DFT results

According to r2SCAN meta-GGA, a (001) slab of TiPtSi (Pnma) (Pt termination above Si) has a surface energy of 2.42 J/m^2. According to r2SCAN meta-GGA, a (10-10) slab of C14 MoFe2 (Mo2Fe termination above 2 Fe) has a surface energy of 2.67 J/m^2. At the r2SCAN+rVV10 level, a (10-10) slab of Tb5Sb3 (P6_3/mcm) (Sb termination above Tb) shows a surface energy of 1.15 J/m^2. According to r2SCAN meta-GGA, the (0001) surface of Zr5AlSb3 (P63/mcm) (ending in half a plane of Zr2Al over Zr3Sb3) has a surface energy of 1.48 J/m^2. According to r2SCAN+rVV10, the (11-20) surface of KGaBr4 (R3c) (ending in 2 Br over Br) has a surface energy of 0.12 J/m^2. At the r2SCAN meta-GGA level, a (001) slab of MnFe4SiB2 (I4/mcm) (half a layer of Si termination above 2 Fe) shows a surface energy of 2.45 J/m^2. At the r2SCAN meta-GGA level, the (10-10) surface of Zr10Al6O (P-31m) (ending in 2 Al over 2 Zr) shows a surface energy of 1.77 J/m^2. According to r2SCAN meta-GGA, a (10-11) slab of Mg2InN (P6_3/mmc) (half a layer of N termination above In) has a surface energy of 0.94 J/m^2. At the r2SCAN+rVV10 level, the (010) surface of Ba2BiAlS5 (Pnma) (ending in Ba over S) shows a surface energy of 0.55 J/m^2. At the r2SCAN meta-GGA level, a (0001) slab of Ag6PtF12 (R-3) (3 F termination above 3 F and 3 Ag) shows a surface energy of 0.22 J/m^2. At the r2SCAN meta-GGA level, a (001) slab of TiNbIr2 (P4/mmm) (half a layer of Ti termination above Ir) shows a surface energy of 2.90 J/m^2. According to r2SCAN meta-GGA, the (001) surface of UMn2Ge2 (I4/mmm) (ending in half a plane of U over Ge) has a surface energy of 1.43 J/m^2. According to r2SCAN meta-GGA, a (011) slab of Ca2MgNi2 (Immm) (half a layer of Mg termination above CaNi) has a surface energy of 0.87 J/m^2. At the r2SCAN meta-GGA level, a (103) slab of CePd2As2 (I4/mmm) (Pd termination above As) shows a surface energy of 0.68 J/m^2. According to r2SCAN+rVV10, a (100) slab of C4H14F2N2O10P2U2 (P-1) (O termination above half a layer of F and H) has a surface energy of 0.33 J/m^2. At the r2SCAN meta-GGA level, a (20-1) slab of La2AgSn2 (C2/m) (La termination above Sn, La and Sn) shows a surface energy of 0.64 J/m^2. At the r2SCAN meta-GGA level, a (010) slab of double perovskite Sr2LuIrO6 (O termination above O) shows a surface energy of 1.52 J/m^2. According to r2SCAN+U, a (10-14) slab of 9R-BaMnO3 (half a layer of O termination above Mn) has a surface energy of 1.09 J/m^2. At the r2SCAN meta-GGA level, the (100) surface of Zr3N4 (Pnma) (ending in ZrN over N) shows a surface energy of 1.77 J/m^2. At the r2SCAN meta-GGA level, the (112) surface of LaAu2In2 (I4/mmm) (ending in Au over LaIn2) shows a surface energy of 0.75 J/m^2. At the r2SCAN meta-GGA level, the (11-20) surface of Ba3InCl3F6 (P63/m) (ending in Cl over BaCl and BaF2) shows a surface energy of 0.35 J/m^2. At the r2SCAN+U level, a (01-15) slab of Ba2La2CoTe2O12 (R-3) (O (out of TeO3) termination above LaO2, Ba, O, TeO2 (out of TeO3), Co, TeO3, O, Ba, LaO2, LaO2, Ba, O, TeO3 and Co) shows a surface energy of 1.36 J/m^2. At the r2SCAN meta-GGA level, a (021) slab of ZrBi (Cmcm) (Bi termination above Zr and Zr) shows a surface energy of 0.96 J/m^2. At the r2SCAN meta-GGA level, a (10-2) slab of CuGeO3 (P2_1/c) (O termination above CuGeO) shows a surface energy of 0.68 J/m^2.